{"compound": "cubic diamond (C)", "system": "Ge–H complex (Ge_C–H_i), charge +1, C1 symmetry", "method": "PBEsol at r²SCAN's lattice", "mean distance from H to 2 C neighbours (for the defect's H, 96-site cell, one k-point) [Å]": 1.160}